{"formula": "reaction SiH3CH3* → CH3* + SiH3* on Si-terminated MnP-type RhSi(011) (axes b < a < c) precovered with 20.2 Rh per nm²", "case": "1.58 nm² surface supercell", "xc": "r2SCAN+rVV10//rev-vdW-DF2", "remark": "not checked against measurements; it may split as it lands", "surface reaction energy ΔE, each adsorbate in its own cell [eV]": -1.62}
{"formula": "beta-Si3N4", "sg": "P63/m", "case": "Fe on the Si site (Fe_{Si}), most stable configuration of each charge state", "xc": "DD-r2SCAN", "remark": "the supercell may bias an open shell's anisotropy; not checked against measurements", "minimum principal component of the elastic dipole tensor, charge state -2, Fermi level at the valence band maximum (positive for expansion) [eV]": 12.8, "P_2 (principal elastic dipole components ordered P_1 ≤ P_2 ≤ P_3, positive = expansive), q = -2, E_F = E_VBM [eV]": 18.7, "largest principal value of the elastic dipole tensor in charge state -2 with the Fermi level at the VBM (positive for lattice expansion) [eV]": 22.1}
{"formula": "N dangling bond (back-bonded to two Ga and one Al) with added F near the Al2O3/Al0.25Ga0.75N(0001) interface", "case": "1.3 Å inside Al0.25Ga0.75N from interface 2, Al2O3/Al0.25Ga0.75N on the (000-1) N face", "xc": "HISS", "remark": "one site in one model; the site was built around H, so may be tight; a lower structure may be missing; the passivant doesn't stay bonded at the defect; the defect moves or rebonds away from this site; not checked against measurements", "energy of reaction for passivation, with the atomic chemical potential fixed by F2 molecules and E_F at the centre of the Al0.25Ga0.75N band gap (negative if energy is released) [eV]": -2.11, "passivation energy ΔE_pass with HF as precursor and 1/2 H2 as by-product (negative = exothermic), E_F at midgap of Al0.25Ga0.75N [eV]": 0.93}
{"formula": "amorphous In-Ga-Zn oxide (In:Ga:Zn = 5:1:6)", "case": "O atom (bonded to 2 In and 2 Zn at 1.96 to 2.30 Å), defect-free, quenched sample 6", "xc": "DFT (r2SCAN)", "remark": "such values missed their lab check; a learned potential made the glass", "¹⁷O quadrupolar coupling constant C_Q [MHz]": -3.39, "EFG asymmetry parameter η": 0.64}
{"formula": "hydroxyl-terminated α-Al2O3(0001) (15.3 μ-OH/nm²)", "case": "band of the rock of CH3 bonded to Si (mixed with the bend of OH bonded to two Al; the highest in wavenumber of 3 such; 3 modes per cell) at the reacting site before the step O-SiMe3* + TiCl4 → O-TiCl3* + SiMe3Cl (earlier: SiMe3(NMe2) binds at O-H and loses NMe2 as HNMe2), 1.4 nm² supercell", "xc": "DFT (PBEsol)", "remark": "such values missed their lab check in r2SCAN+rVV10", "harmonic band position averaged over modes with intensities as weights [cm-1]": 809}
{"formula": "AuAl2", "sg": "Fm-3m", "case": "Pd migration by the vacancy mechanism, on Al's site, paired with a vacancy of Al, rich limits set by the pure elements or spontaneous vacancies, ignoring other compounds", "xc": "RPBE on r2SCAN geometries", "remark": "the same calculation in r2SCAN missed its lab check; diffusion in real samples may be far faster", "activation energy for diffusion including vacancy formation in the gold-rich limit [eV]": 1.49, "activation energy for diffusion including vacancy formation in the aluminum-rich limit [eV]": 2.11}
{"formula": "Bi1 Sb1 Te3", "sg": "P2/m", "case": "F on the Te site (F_{Te}), ordered alloy, 1e site, 2Sb+4Bi neighbours, mean bond 3.23 Å, μ_i set to the pure elemental phases", "xc": "rev-vdW-DF2 with HSE06 band edges", "remark": "an unsure finite-size correction; not checked against measurements", "defect formation energy E^f for a mid-gap Fermi level [eV]": -1.91, "stable charge state q at midgap E_F [e]": 1}
{"formula": "bare silicon (100) with p(2×2) dimer buckling", "case": "one impact of a neutral 25 eV Kr atom, snapshot at peak force on a projectile launched straight down at a 0 K slab, toward a spot 0.1 Å from the highest Si atom, on a line 0.10 Å from a top Si and 1.82 Å from another Si 1.4 Å below the top", "xc": "PBEsol on r2SCAN geometries", "remark": "not checked against measurements; one trajectory, not a mean", "potential energy change ΔE_pot from the resting slab and far-off projectile [eV]": 5.46}